DFT results

1. Zn2Pt5Cu in I4/mmm, on the lattice of Mg2Pt5Cu: HSE06 hybrid DFT calculated band gap 0.00 eV
2. ordered Mo₀.₅W₀.₅Ge₂ in Cmmm, under an applied pressure of 9 GPa: HSE06 hybrid DFT calculated band gap 0.00 eV
3. NbMo₂RuN₄ in P3m1: HSE06 hybrid DFT calculated band gap 0.00 eV
4. HfSTe in C2/m: rev-vdW-DF2 calculated band gap 0.00 eV
5. Au2In2Sb in P-3m1, -4.5% uniaxial strain along [11-20], other dimensions held: DFT-LDA calculated band gap 0.00 eV
6. K₂YO₆Br in Fm3̄m: HSE06 hybrid DFT calculated band gap 2.42 eV
7. Hg₃STe₂ in Cmc2₁: HISS calculated band gap 0.41 eV
8. MgY₂F₈ in C2/m, uniaxial strain ε = +3% along [010]: HSE06 hybrid DFT calculated band gap 9.49 eV
9. TlInTeS₄ in I4̄: r2SCAN meta-GGA calculated band gap 1.33 eV
10. Ag₂CuAl₄ in P4/mmm: HSE12 calculated band gap 0.00 eV
11. Cs₂TlVSe₄ in I4̄2m, uniaxial strain ε = -1.5% along [110]: r2SCANh calculated band gap 2.50 eV
12. CsAuMnTe2 in Cmme: PBEsol+U+SOC (remark: not the ground state) calculated band gap 1.34 eV